When monoclinic RuCoPdNiSi₈ in Cm, No. 8 is calculated with WC (remark: doubtful: it includes the strain energy of another functional's geometry), the ΔE_mix vs. Cm RuCo₂NiSi₈ and Cm RuPd₂NiSi₈ is 2.446 meV per atom.